Electronic dielectric constant, by material and method

tetragonal perovskite PbTiO3: calculated: DFT (PBE) 6.149; PBE+U 6.692; revPBE+U 5.535; DFT (PBEsol) 7.189; r²SCAN shifted to the HSE06 gap 5.61; DFT-LDA 7.121; HSE06 hybrid DFT 5.23; r2SCAN meta-GGA 5.94 | measured: 7 (300 K); 6.25
zinc-blende CuCl (F-43m): calculated: DFT-LDA 5.63; r2SCAN meta-GGA 4.5; PBE0 3.63; DFT (PBEsol) 5.59; DFT (PBE) 5.27; BLYP 5.08; r²SCAN shifted to the HSE06 gap 4.02; HSE06 hybrid DFT 3.67 | measured: 3.57 (zincblende); 3.61 (γ, 298 K)
zinc-blende InP: calculated: PBE0 8.92; HSE06+D3 8.87; HSE06 hybrid DFT 9.07; DFT (PBE) 11.9; HSE06, on the structure from B3LYP 9.53; r²SCAN+rVV10 and r²SCAN 9.62; r2SCAN meta-GGA 9.62; DFT (PBEsol) 11.6 | measured: 9.6 (table mostly at 300 K); 9.61 (zincblende, from oscillator fit, infrared reflectance); 9.9 (cubic)
hexagonal CdS: calculated: r²SCAN, on the r²SCAN+rVV10 structure 5.39; DFT-LDA 6.43; r²SCAN with spin-orbit coupling, by independent particles and with the shift to HSE06's gap, on the r²SCAN+rVV10 structure 5.19; r2SCAN meta-GGA 5.4; HSE06 hybrid DFT 5.09; PBE0 5.05; DFT (PBE) 6.09; DFT (PBEsol) 6.26 | measured: 5.3 (hexagonal, 298 K); 5.26; 5.31 (wurtzite); 5.27 (298 K)